{"compound": "CH3 coadsorbed with EtCp on Ir(211) (EtCp preadsorbed at 1.6 nm⁻²)", "system": "in-plane cell area 1.82 nm²", "method": "rev-vdW-DF2", "minimum adsorbate–surface C–Ir distance [Å]": 2.10, "minimum adsorbate–surface H–Ir distance [Å]": 1.88, "d_max(C-H) within the adsorbate [Å]": 1.19}